Calculated properties

[r²SCAN+rVV10] orthorhombic perovskite SrZrO3 (Pnma): average surface energy γ_avg of the Wulff particle = 1.499 J m⁻², largest {hkl} Wulff area fraction = 39 %, Wulff shape flatness = 1, elongation of the Wulff shape = 1.01, sphericity (Wulff construction) = 0.94, nanoparticle formation energy (size 5 nm) = -3.490 eV atom⁻¹
[r²SCAN] Lu2Re3Si5 (P4/mnc): average surface energy γ_avg of the Wulff particle = 1.85 J m⁻², largest {hkl} Wulff area fraction = 45 %, Wulff shape flatness = 1.309, elongation of the Wulff shape = 1, sphericity (Wulff construction) = 0.94, nanoparticle formation energy (size 5 nm) = -0.350 eV atom⁻¹
[r²SCAN] La2NiOsO6 (P21/c): average surface energy γ_avg of the Wulff particle = 1.344 J m⁻², largest {hkl} Wulff area fraction = 18 %, Wulff shape flatness = 1.04, elongation of the Wulff shape = 1.05, sphericity (Wulff construction) = 0.95, nanoparticle formation energy (size 5 nm) = -2.326 eV atom⁻¹
[r²SCAN+rVV10] SrCu2Ga3 (P6/mmm): average surface energy γ_avg of the Wulff particle = 1.166 J m⁻², largest {hkl} Wulff area fraction = 38 %, Wulff shape flatness = 1, elongation of the Wulff shape = 1.32, sphericity (Wulff construction) = 0.95, nanoparticle formation energy (size 5 nm) = -0.178 eV atom⁻¹
[r²SCAN] CuZn2InSe4 (I-42m): average surface energy γ_avg of the Wulff particle = 0.44 J m⁻², largest {hkl} Wulff area fraction = 57 %, Wulff shape flatness = 1, elongation of the Wulff shape = 1.05, sphericity (Wulff construction) = 0.921, nanoparticle formation energy (size 5 nm) = -0.615 eV atom⁻¹
[GGA-PBEsol] CsIr2O6 (Fd-3m) (remark: with most of the surface rearranged): average surface energy γ_avg of the Wulff particle = 0.915 J m⁻², Wulff shape flatness = 1, elongation of the Wulff shape = 1, sphericity (Wulff construction) = 0.96, nanoparticle formation energy (size 5 nm) = -0.913 eV atom⁻¹
[r²SCAN+rVV10] LaMg3Ag2 (P6/mmm): average surface energy γ_avg of the Wulff particle = 1.069 J m⁻², largest {hkl} Wulff area fraction = 26 %, Wulff shape flatness = 1, elongation of the Wulff shape = 1.09, sphericity (Wulff construction) = 0.98, nanoparticle formation energy (size 5 nm) = -0.024 eV atom⁻¹
[r²SCAN] Nb3P (P42/n): average surface energy γ_avg of the Wulff particle = 2.25 J m⁻², largest {hkl} Wulff area fraction = 33 %, Wulff shape flatness = 1, elongation of the Wulff shape = 1.09, sphericity (Wulff construction) = 0.96, nanoparticle formation energy (size 5 nm) = -0.438 eV atom⁻¹
[GGA-PBEsol] MgGa2Al (Pnma): average surface energy γ_avg of the Wulff particle = 0.741 J m⁻², largest {hkl} Wulff area fraction = 32 %, Wulff shape flatness = 1.09, elongation of the Wulff shape = 1.07, sphericity (Wulff construction) = 0.94, nanoparticle formation energy (size 5 nm) = 0.026 eV atom⁻¹
[GGA-PBEsol] LiCoSn4 (I4/mcm), face: (0 0 1): average surface energy γ_avg of the Wulff particle = 0.70 J m⁻², largest {hkl} Wulff area fraction = 22 %, Wulff shape flatness = 1.3, elongation of the Wulff shape = 1, sphericity (Wulff construction) = 0.96, nanoparticle formation energy (size 5 nm) = -0.089 eV atom⁻¹
[r²SCAN+rVV10] ScZr2N3 (P-3m1): average surface energy γ_avg of the Wulff particle = 1.82 J m⁻², largest {hkl} Wulff area fraction = 99.4 %, Wulff shape flatness = 1, elongation of the Wulff shape = 1, sphericity (Wulff construction) = 0.81, nanoparticle formation energy (size 5 nm) = -1.924 eV atom⁻¹
[GGA-PBEsol] Ca2Co3O8 (C2/m): average surface energy γ_avg of the Wulff particle = 1.02 J m⁻², largest {hkl} Wulff area fraction = 33 %, Wulff shape flatness = 1.05, elongation of the Wulff shape = 1.19, sphericity (Wulff construction) = 0.92, nanoparticle formation energy (size 5 nm) = -1.625 eV atom⁻¹
[r²SCAN] kesterite Cu2ZnSnSe4 (I-4), face: (0 0 1): average surface energy γ_avg of the Wulff particle = 0.44 J m⁻², largest {hkl} Wulff area fraction = 47 %, Wulff shape flatness = 1, elongation of the Wulff shape = 1.18, sphericity (Wulff construction) = 0.94, nanoparticle formation energy (size 5 nm) = -0.394 eV atom⁻¹
[r²SCAN] Nb4AlC2 (P63/mmc): average surface energy γ_avg of the Wulff particle = 2.40 J m⁻², largest {hkl} Wulff area fraction = 43 %, Wulff shape flatness = 1, elongation of the Wulff shape = 1.01, sphericity (Wulff construction) = 0.95, nanoparticle formation energy (size 5 nm) = -0.265 eV atom⁻¹
[r²SCAN+rVV10] CaLaN4 (P4/mmm): average surface energy γ_avg of the Wulff particle = 0.811 J m⁻², Wulff shape flatness = 1, elongation of the Wulff shape = 1.11, nanoparticle formation energy (size 5 nm) = -0.771 eV atom⁻¹
[GGA-PBEsol] Ir3Zn (R-3m): average surface energy γ_avg of the Wulff particle = 2.21 J m⁻², Wulff shape flatness = 1.15, elongation of the Wulff shape = 1, sphericity (Wulff construction) = 0.89, nanoparticle formation energy (size 5 nm) = 0.211 eV atom⁻¹
[r²SCAN+rVV10] CsAsBr4 (P-1): average surface energy γ_avg of the Wulff particle = 0.17 J m⁻², largest {hkl} Wulff area fraction = 20 %, Wulff shape flatness = 1.23, elongation of the Wulff shape = 1.1, sphericity (Wulff construction) = 0.91, nanoparticle formation energy (size 5 nm) = -0.997 eV atom⁻¹
[r²SCAN] Y2Hf2N3 (R-3m): average surface energy γ_avg of the Wulff particle = 1.239 J m⁻², largest {hkl} Wulff area fraction = 46 %, elongation of the Wulff shape = 1.1, sphericity (Wulff construction) = 0.86, nanoparticle formation energy (size 5 nm) = -1.430 eV atom⁻¹
[r²SCAN+rVV10] Sc3Se (Pnma): average surface energy γ_avg of the Wulff particle = 1.31 J m⁻², largest {hkl} Wulff area fraction = 15 %, Wulff shape flatness = 1.005, elongation of the Wulff shape = 1.04, sphericity (Wulff construction) = 0.97, nanoparticle formation energy (size 5 nm) = -0.696 eV atom⁻¹
[r²SCAN] Y5Pd2Te2 (Cmcm): average surface energy γ_avg of the Wulff particle = 0.74 J m⁻², largest {hkl} Wulff area fraction = 36 %, Wulff shape flatness = 1.374, elongation of the Wulff shape = 1.22, sphericity (Wulff construction) = 0.87, nanoparticle formation energy (size 5 nm) = -0.914 eV atom⁻¹
[r²SCAN] Sc2Zr3N4 (C2/m): average surface energy γ_avg of the Wulff particle = 1.53 J m⁻², largest {hkl} Wulff area fraction = 66.2 %, Wulff shape flatness = 1.01, elongation of the Wulff shape = 1.08, sphericity (Wulff construction) = 0.82, nanoparticle formation energy (size 5 nm) = -1.647 eV atom⁻¹
[r²SCAN+rVV10] CuGeAsTe (Pmn21): average surface energy γ_avg of the Wulff particle = 0.60 J m⁻², Wulff shape flatness = 1.125, elongation of the Wulff shape = 1.07, sphericity (Wulff construction) = 0.93, nanoparticle formation energy (size 5 nm) = 0.042 eV atom⁻¹
[r²SCAN] InNbS2 (P-6m2) (remark: with most of the surface rearranged): average surface energy γ_avg of the Wulff particle = 0.49 J m⁻², largest {hkl} Wulff area fraction = 58 %, Wulff shape flatness = 3.348, elongation of the Wulff shape = 1, sphericity (Wulff construction) = 0.74, nanoparticle formation energy (size 5 nm) = -0.941 eV atom⁻¹
[r²SCAN] ScTi2N3 (P-3m1): average surface energy γ_avg of the Wulff particle = 1.458 J m⁻², largest {hkl} Wulff area fraction = 100 %, Wulff shape flatness = 1, elongation of the Wulff shape = 1, sphericity (Wulff construction) = 0.81, nanoparticle formation energy (size 5 nm) = -1.889 eV atom⁻¹
[r²SCAN] alpha-Zr: average surface energy γ_avg of the Wulff particle = 1.797 J m⁻², largest {hkl} Wulff area fraction = 34 %, Wulff shape flatness = 1, elongation of the Wulff shape = 1.06, sphericity (Wulff construction) = 0.98, nanoparticle formation energy (size 5 nm) = 0.335 eV atom⁻¹; vs experiment: mean surface energy = 1.9 J/m² (α (hcp))
[r²SCAN+rVV10] CaMg4Zn2 (P42/mnm): average surface energy γ_avg of the Wulff particle = 0.88 J m⁻², Wulff shape flatness = 1, elongation of the Wulff shape = 1.05, sphericity (Wulff construction) = 0.97, nanoparticle formation energy (size 5 nm) = 0.039 eV atom⁻¹
[GGA-PBEsol] TaMn3 (P3m1): average surface energy γ_avg of the Wulff particle = 3.373 J m⁻², Wulff shape flatness = 1, elongation of the Wulff shape = 1.01, sphericity (Wulff construction) = 0.98, nanoparticle formation energy (size 5 nm) = 0.170 eV atom⁻¹
[r²SCAN] Y3ZnN (Pm-3m): average surface energy γ_avg of the Wulff particle = 1.16 J m⁻², largest {hkl} Wulff area fraction = 53 %, Wulff shape flatness = 1, elongation of the Wulff shape = 1, sphericity (Wulff construction) = 0.92, nanoparticle formation energy (size 5 nm) = -0.720 eV atom⁻¹
[r²SCAN] Nb2Ge (I4/mcm): average surface energy γ_avg of the Wulff particle = 2.08 J m⁻², largest {hkl} Wulff area fraction = 32 %, Wulff shape flatness = 1.178, elongation of the Wulff shape = 1, sphericity (Wulff construction) = 0.97, nanoparticle formation energy (size 5 nm) = -0.153 eV atom⁻¹
[r²SCAN+rVV10] CaNb2Ir2 (I4/mmm): average surface energy γ_avg of the Wulff particle = 2.11 J m⁻², largest {hkl} Wulff area fraction = 30 %, Wulff shape flatness = 1.28, elongation of the Wulff shape = 1, sphericity (Wulff construction) = 0.95, nanoparticle formation energy (size 5 nm) = -0.161 eV atom⁻¹
[r²SCAN+U] MnSc2O4 (Fd-3m): average surface energy γ_avg of the Wulff particle = 1.42 J m⁻², largest {hkl} Wulff area fraction = 50 %, Wulff shape flatness = 1, elongation of the Wulff shape = 1, sphericity (Wulff construction) = 0.93, nanoparticle formation energy (size 5 nm) = -3.240 eV atom⁻¹
[r²SCAN+rVV10] LaCu4Zn2 (Pnma): average surface energy γ_avg of the Wulff particle = 1.49 J m⁻², largest {hkl} Wulff area fraction = 21 %, Wulff shape flatness = 1.09, elongation of the Wulff shape = 1.02, sphericity (Wulff construction) = 0.97, nanoparticle formation energy (size 5 nm) = -0.029 eV atom⁻¹